Crystal & Space group & System & Functional & Lattice constant c [Å] & Density [g/cm³] & Mean transverse strain [%] \\
\hline
Pb3Sn2SeTe4 & I4mm & -1.2% [100] uniaxial strain & r2SCAN & 32.27 & 7.293 & 0.346 \\